SrZrO3 (perovskite, 8 f.u. cell, 1 Nb in place of Zr, 1 N in place of O), lowest-energy configuration found, zero stress, space group P1, pseudocubic axes with a ≤ b ≤ c | LDA (remark: not checked against measurements) | unit-cell edge length a: 4.032 angstrom | b: 4.042 angstrom | cell length c: 4.070 angstrom | volume per formula unit: 66.33 Å³ | average bond angle at the anions bridging octahedra: 155.0 ° | maximum deviation of the cell angles from 90°: 0.5 °
rocksalt (RS) AlN supercell with substitutional doping of 2.08 Hf per 100 cations and 2.08 C per 100 anions, fully relaxed, single Al47HfCN47 SQS | LDA (remark: not checked against measurements) | unit-cell edge length a: 4.031 angstrom
zinc blende AlN with In on 8.33% of the cation sites and La on 8.33% of the cation sites, stress-free, one quasi-random Al40In4La4N48 cell | r2SCAN (remark: not checked against measurements) | unit-cell edge length a: 4.519 angstrom
zinc blende ZnO with Ga on 12.5% of the cation sites and compensating vacancies on 6.25% of the cation sites, stress-free, one quasi-random Zn39Ga6O48 cell | r2SCAN+rVV10 | unit-cell edge length a: 4.532 angstrom
rock-salt MgO:Al,Li with 1 Al_Mg and 1 Li_Mg in 16 formula units, stress-free I4/mmm structure, most stable ordering found, pseudocubic frame with a ≤ b ≤ c | LDA (remark: not checked against measurements) | unit-cell edge length a: 4.137 angstrom | b: 4.137 angstrom | cell length c: 4.150 angstrom | volume per formula unit: 17.75 Å³
wurtzite AlN with Sr on 12.5% of the cation sites and Hf on 12.5% of the cation sites, stress-free, one quasi-random Al36Sr6Hf6N48 cell | r2SCAN (remark: not checked against measurements) | unit-cell edge length a: 3.277 angstrom | c-axis length: 5.172 angstrom
layered hexagonal GaN co-doped with 16.7 cat% Be and 16.7 cat% Hf, held flat, fully relaxed, single Ga32Be8Hf8N48 SQS | LDA (remark: not checked against measurements) | unit-cell edge length a: 3.276 angstrom | c-axis length: 4.676 angstrom
rutile TiO2 with 2 Y for Ti and 1 O vacancy in 8 formula units, lowest arrangement found, (110) film clamped to the lattice of SnO2, space group Imm2, the ideal rutile cell's axes a ≤ b | LDA (remark: not checked against measurements; for one orientation of the dopants; the film keeps a shear from its dopants' order) | unit-cell edge length a: 4.675 angstrom | b: 4.675 angstrom | cell length c: 3.197 angstrom
sphalerite-structure AlN:(Li,Si) with 12.5 at.% Li and 25 at.% Si relative to all cations, fully relaxed, single Al30Si12Li6N48 SQS | r2SCAN+rVV10 (remark: not checked against measurements) | unit-cell edge length a: 4.324 angstrom
anatase TiO2 with 1 Zn for Ti and 2 interstitial H in 16 formula units, lowest arrangement found, stress-free, space group P1, the ideal anatase cell's axes a ≤ b | PBEsol (remark: not checked against measurements) | unit-cell edge length a: 3.765 angstrom | b: 3.769 angstrom | cell length c: 9.644 angstrom | volume per formula unit: 34.21 Å³ | maximum deviation of the cell angles from 90°: 0.2 °
oxygen-deficient layered hexagonal ZnO (no buckling allowed) with Na at a cation fraction of 4.17% compensated by vacancies at 2.08% of the oxygen positions, fully relaxed, single Zn46Na2O47 SQS | PBEsol (remark: not checked against measurements) | unit-cell edge length a: 3.431 angstrom | c-axis length: 4.467 angstrom
rock salt Al0.75Sc0.25N with Si on 4.17% of the cation sites and C on 4.17% of the anion sites, stress-free, one quasi-random Al34Sc12Si2C2N46 cell | r2SCAN+rVV10 (remark: not checked against measurements) | unit-cell edge length a: 4.175 angstrom